Computed values

Crystal & Symmetry & System & Functional & Remark & Result \\
\hline
RhCoRu2Ni2 & Cm, No. 8 & at 8 GPa & MACE-MPA-0 (machine-learned potential) & - & cell volume per atom 12 Å3/atom \\
ZrTi4Se10 & P-3m1, No. 164 & - & rVV10 & - & bulk modulus K 38 GPa \\
TaNbAl6 & P4/mmm, No. 123 & - & DFT-PBEsol & - & density of electronic states g(E) within roughly 0.4 eV on either side of the Fermi level 0.172 states/eV per atom \\
Sc3AlN4 & P2/m, No. 10 & biaxial ε∥ = -0.75%, (100) plane & DFT-r2SCAN & - & longest N bond length in the first coordination shell 2.272 Å; strain perpendicular to the (100) plane 0.439 % \\
BaGe3Te4 & Pm, No. 6 & biaxial ε∥ = +0.75%, (100) plane & GLLB-SC & - & average electron effective mass 0.33 mₑ \\
Si9C7 & P3m1 & at 4 GPa & r²SCAN+rVV10 & - & cell volume per atom 11 Å3/atom \\
infinite-layer LaNiO2 & - & at 5 GPa & LAK & - & density of electronic states g(E) within roughly 0.2 eV on either side of the Fermi level 0.117 states/eV per atom; DOS spin polarization near EF 58.96 %; maximum spin magnetic moment on a single atom 1.013 Bohr magnetons \\
Ca2VCrF10 & P-1, No. 2 & at 6 GPa & DFT-HSE06 & - & length of lattice vector a 5.153 Å; unit-cell parameter b 5.482 Å; unit-cell parameter c 7.449 Å; density 3.436 g cm⁻³; nearest-neighbor distance averaged over all atoms 1.926 Å; average V-site bond length (6 nearest neighbors) 1.916 Å \\
Nb3Ta7 & C2/m, No. 12 & - & r²SCAN+rVV10 & - & density of electronic states g(E) within roughly 0.2 eV on either side of the Fermi level 1.346 states/eV per atom \\
Zr3RhFe2Al3 & P-62m, No. 189 & - & DFT-PBEsol & without LO-TO splitting & ω_max(Γ) 361 cm^-1 \\
distrontium stannate (Sr2SnO4) & P4_2/ncm, No. 138 & ε = +1% along [001], all other strain components zero & DFT-HSE06 & - & nearest-neighbor distance averaged over all atoms 2.167 Å; shortest Sn nearest-neighbour distance 2.045 Å; longest Sn bond length in the first coordination shell 2.070 Å \\
CsAlS2 & C2/c, No. 15 & uniaxially strained by -1.5% along [010] & PBE0-1/3 & - & calculated smallest valence-to-conduction band gap at the same k-point 5.843 eV \\